At the PBEsol level, tetragonal K1 Li1 Se1 (P4/nmm) (remark: without LO-TO splitting) shows a top zone-centre optical mode of 370 cm-1.